At the r²SCAN on HSE06 geometries level, interstitial platinum in alpha-quartz SiO₂ (charge -1, spin 1/2, about C1 symmetry) (remark: this charge is never the stable one) shows a net spin on all the O atoms of 0.39 electrons, a net spin on all the Pt atoms of 0.55 electrons and a net spin on all the Si atoms of 0.07 electrons.